First-principles data

Formula & System & Functional & Remark & Result \\
\hline
pristine W(110) & reaction MoCl5 → MoCl5* (between the inhibitors) at a full inhibitor layer of butanethiol (bound by BuSH → C4H9S* + ½ H2; 6.1 per nm²), less one molecule per cell,, lateral cell area: 1.48 nm² & optB88-vdW//r2SCAN+rVV10 & not checked against measurements; the inhibitors move aside, over an unknown barrier; the reference layer relaxed to a lower form & ΔE, separated reactants → adsorbed products -3.80 eV \\
a-HfO2 (6.7 OH/nm²) & reaction Hf(NMe2)4 → HfC8H24N4(H)* (in which the surface's O-H bond parts, with what it took from the surface in brackets; Hf(NMe2)4 = tetrakis(dimethylamido)hafnium) at a full inhibitor layer of butanoic acid (bound by nPrCOOH + OH* → C4H7O2* + H2O; 5.0 per nm²), less one molecule per cell,, lateral cell area: 1.19 nm² & r2SCAN+rVV10 & not checked against measurements; a product has no bond to the surface, and might desorb; one patch of a glass that a learned potential made & ΔE, separated reactants → adsorbed products -0.06 eV \\
dried amorphous SiO2 surface exposing strained Si sites (free OH density 1.4 nm⁻²) & reaction Mo(PhEt)2 → Mo(PhEt)* + PhEt (with further changes of bonds; Mo(PhEt)2 = bis(ethylbenzene)molybdenum), lateral cell area: 1.45 nm² & r2SCAN+rVV10 & not checked against measurements; one patch of a glass that a learned potential made; other bonds change too; the slab has a lower form & ΔE, separated reactants → adsorbed products -0.75 eV; reaction energy to the fully separated products, referenced to the separated reactants -0.02 eV; desorption energy E_des of the gas-phase product 0.73 eV \\
pristine Cu(111) & reaction Si(OH)(OtBu)3 → C12H27O4Si* + H* (by O-H scission; Si(OH)(OtBu)3 = tris(tert-butoxy)(hydroxy)silane), lateral cell area: 1.48 nm² & r2SCAN+rVV10 & not checked against measurements & energy change from isolated reactants to adsorbed products, surface annealed -1.91 eV \\